We ran r2SCAN meta-GGA on the Fe-Rh compound Fe₄Rh (C2/m) and found that its mean Fe Bader volume is 11.6 Å³ and its mean Rh Bader volume is 16.0 Å³.
We ran HSE06 hybrid DFT on Mg(NO3)2 (Pca21) and found that its theoretical VBM–CBM gap is 5.71 eV.
We ran r2SCAN meta-GGA on the Pd-Cu-Ag compound Pd₁₂Cu₃Ag (P4/mmm) and found that its closest Pd–Cu contact distance is 2.70 Å, its smallest palladium–palladium separation d_min is 2.71 Å and its closest Pd–Ag contact distance is 2.74 Å.
When Ca₅In₂As (calcium indium arsenide) (I4/mcm) is calculated with r2SCAN meta-GGA, the occupation n_4p per As atom is 4.8 and the occupied As 4p band centre relative to EF is -2.21 eV.